Computed values

formula, case, theory, remark, "binding energy (positive if bound) relative to interstitial H 4.8 Å into the GaN, Fermi level at mid-gap of GaN [eV]", "binding energy (positive if bound) relative to interstitial H 4.8 Å into the GaN, Fermi level at the CBM of GaN [eV]"
"Ga DB (N_3 back-bonds) with added H, SiO₂ on polar GaN, near-interface", "0.6 Å from the SiO₂/Ga-face GaN(0001) interface (interface 1), on the GaN side", HSE06, one site in one model; a lower structure may be missing; not checked against measurements, 0.61, 2.79